Computed values

Task: estimate the DFT-PBEsol result for Na2ZrSO6 (R-3, no. 148) (remark: doubtful).
Answer: hole mass (harmonic mean over directions) 1.995 m_e, shear modulus (Hill average) 80.94 GPa, Young's modulus (Hill average) 209.0 GPa, elastic constant C44 69.29 GPa, Poisson's ratio (Hill average) 0.291 and longitudinal speed of sound in a polycrystal 7.963 km/s

Q: What does DFT-PBEsol give for Al5P4Sb (R3m)?
A: The volume is 22.0 Å³/atom.

Q: What does PET-OMat-S (machine-learned potential) give for Fe3Zn (R-3m, no. 166)?
A: The formation energy is 0.09 eV/atom.

Task: estimate the r2SCAN+D4 result for C4H7BrINTe2 (Cc, no. 9).
Answer: hole mass (harmonic mean over directions) 2.149 m_e

Q: What does BEEF-vdW give for MnPdNi4 (F-43m, no. 216) (up-up-down-down antiferromagnetic order)?
A: The density of states within about 0.4 eV of the Fermi level is 1.457 states/eV per atom, the largest spin moment on one atom is 3.924 μB and the energy relative to the parallel start is 73.55 meV per Mn atom.

Task: estimate the DFT-PBEsol result for Al3B3N3SbP2 (P31m, no. 157) (+0.75% isotropic strain within the (0001) plane).
Answer: median energy of the optical transitions 5.171 eV, energy relative to the unstrained cell 1.473 meV/atom and mean in-plane stress, positive in tension 2.847 GPa

Task: estimate the DFT-PBEsol result for TcPdO4 (P21/c, no. 14).
Answer: volume 10.8 Å³/atom

Task: estimate the DFT-PBEsol result for dolomite CaMgC2O6 (R-3, no. 148) (ε_[11-20] = +0.8%, uniaxial).
Answer: calculated band gap 5.07 eV